DFT results

According to r²SCAN+SOC, the (001) facet of monoclinic PdAuBi<sub>4</sub> in No. 14 (10.2 Å film) has a computed energy band gap of 0.0 eV.

According to AM05, neutral H in an interstitial position in tetragonal TaW<sub>7</sub> in No. 115 (32-atom cell, W-rich) (remark: doubtful: it includes the strain energy of another functional's geometry) has a defect formation energy of 0.0 eV.